Pu2TlRb3O9 (#164)
functional: r²SCAN+U
electric field gradient Vzz at Tl: -5.23 ×10²¹ V/m²
(Vxx − Vyy)/Vzz at the Tl site: 0.00

AuY6Se3S2 (#12)
functional: r2SCAN
electric field gradient Vzz at S: 0.75 ×10²¹ V/m²
(Vxx − Vyy)/Vzz at the S site: 0.17
S quadrupolar coupling constant CQ (absolute value): 1.25 MHz
frequency of the uppermost S NQR line: 0.630 MHz

BaB3F12 (#176)
functional: r2SCAN
electric field gradient Vzz at Ba: -2.96 ×10²¹ V/m²
(Vxx − Vyy)/Vzz at the Ba site: 0.00
Ba quadrupolar coupling constant CQ (absolute value): 16.9 MHz
frequency of the uppermost Ba NQR line: 8.45 MHz
electric field gradient Vzz at B: -0.20 ×10²¹ V/m²
(Vxx − Vyy)/Vzz at the B site: 0.59

PuRb2Cs3O6 (#12)
functional: r²SCAN+U
electric field gradient Vzz at Rb: 9.75 ×10²¹ V/m²
(Vxx − Vyy)/Vzz at the Rb site: 0.11
Rb quadrupolar coupling constant CQ (absolute value): 31.5 MHz
frequency of the uppermost Rb NQR line: 15.8 MHz

ScCaCsBr6 (#149)
functional: r²SCAN+rVV10
electric field gradient Vzz at Br: 10.8 ×10²¹ V/m²
(Vxx − Vyy)/Vzz at the Br site: 0.72
Br quadrupolar coupling constant CQ (absolute value): 80.3 MHz
frequency of the uppermost Br NQR line: 43.5 MHz

Sn2CoSc2 (#72)
functional: r2SCAN
electric field gradient Vzz at Sc: 2.10 ×10²¹ V/m²
(Vxx − Vyy)/Vzz at the Sc site: 0.62
Sc quadrupolar coupling constant CQ (absolute value): 11.2 MHz
frequency of the uppermost Sc NQR line: 2.30 MHz
electric field gradient Vzz at Co: -2.56 ×10²¹ V/m²
(Vxx − Vyy)/Vzz at the Co site: 0.20

ordered Cs0.5Rb1.5MgSn (#6)
functional: r2SCAN
electric field gradient Vzz at Cs: -4.76 ×10²¹ V/m²
(Vxx − Vyy)/Vzz at the Cs site: 0.13
Cs quadrupolar coupling constant CQ (absolute value): 0.395 MHz
frequency of the uppermost Cs NQR line: 0.084 MHz
electric field gradient Vzz at Mg: -4.04 ×10²¹ V/m²
(Vxx − Vyy)/Vzz at the Mg site: 0.11

CoCa2H5 (#107)
functional: r2SCAN
electric field gradient Vzz at Ca: -0.93 ×10²¹ V/m²
(Vxx − Vyy)/Vzz at the Ca site: 0.04
Ca quadrupolar coupling constant CQ (absolute value): 0.922 MHz
frequency of the uppermost Ca NQR line: 0.197 MHz
electric field gradient Vzz at Co: -9.28 ×10²¹ V/m²
(Vxx − Vyy)/Vzz at the Co site: 0.00